## scandium aluminum silicide ScAlSi₂ (I4̄m2, tetragonal)
r²SCAN results
average imaginary part of the interband relative permittivity (800–2500 nm): 43

## MoPd9Zn2 (P4/mmm)
r²SCAN results
average imaginary part of the interband relative permittivity (800–2500 nm): 59

## magnesium nickel antimonide MgNiSb (Pnma, orthorhombic)
r²SCAN results
average imaginary part of the interband relative permittivity (800–2500 nm): 17

## ScZr intermetallic (Cmcm, orthorhombic)
r²SCAN results
average imaginary part of the interband relative permittivity (800–2500 nm): 29

## Ti₂NbFe₃ intermetallic (P4/mmm, tetragonal)
r²SCAN results
average imaginary part of the interband relative permittivity (800–2500 nm): 30

## Hf₂Mo intermetallic (I4/mmm, tetragonal)
r²SCAN results
average imaginary part of the interband relative permittivity (800–2500 nm): 35

## ScRu2Sn (P4/mmm)
r²SCAN results
average imaginary part of the interband relative permittivity (800–2500 nm): 9.9

## ErNi3Al9 (R32)
r²SCAN results
average imaginary part of the interband relative permittivity (800–2500 nm): 18

## Ti₂CuZn₅ intermetallic (I4/mmm, tetragonal)
r²SCAN results
average imaginary part of the interband relative permittivity (800–2500 nm): 19

## La₂AsSe (R3̄m, rhombohedral)
r²SCAN+rVV10 results
average imaginary part of the interband relative permittivity (800–2500 nm): 0.47

## lead tantalum selenide PbTaSe₂ (P6̄m2, hexagonal)
r²SCAN results
average imaginary part of the interband relative permittivity (800–2500 nm): 16

## Zr₂TaAl intermetallic (P4/mmm, tetragonal)
r²SCAN results
average imaginary part of the interband relative permittivity (800–2500 nm): 28

## Fe5Co (P-3m1)
r²SCAN results
average imaginary part of the interband relative permittivity (800–2500 nm): 25

## CrMn2Rh (P4/mmm)
r²SCAN results
average imaginary part of the interband relative permittivity (800–2500 nm): 31

## Cr₂LaSi₂C (P4/mmm, tetragonal)
r²SCAN results
average imaginary part of the interband relative permittivity (800–2500 nm): 32

## Nb₂IrGa intermetallic (Pmmm, orthorhombic)
r²SCAN results
average imaginary part of the interband relative permittivity (800–2500 nm): 32

## NbRh3Ga2 (P4/mmm)
r²SCAN results
average imaginary part of the interband relative permittivity (800–2500 nm): 24

## titanium rhodium germanide TiRhGe (P6̄2m, hexagonal)
r²SCAN results
average imaginary part of the interband relative permittivity (800–2500 nm): 32

## NbRh₂Zn intermetallic (Pmmn, orthorhombic)
r²SCAN results
average imaginary part of the interband relative permittivity (800–2500 nm): 31

## FePd₃Pt₄ intermetallic (I4/mmm, tetragonal)
r²SCAN results
average imaginary part of the interband relative permittivity (800–2500 nm): 70

## TiNbIn (P63/mmc)
r²SCAN results
average imaginary part of the interband relative permittivity (800–2500 nm): 34

## Cr₂MnFe intermetallic (Pmmm, orthorhombic)
r²SCAN results
average imaginary part of the interband relative permittivity (800–2500 nm): 22

## Ba₂Ni₂Ga intermetallic (R3̄m, rhombohedral)
r²SCAN+rVV10 results
average imaginary part of the interband relative permittivity (800–2500 nm): 17

## yttrium zirconium nitride Y₂Zr₂N₃ (C2/m, monoclinic)
r²SCAN results
average imaginary part of the interband relative permittivity (800–2500 nm): 26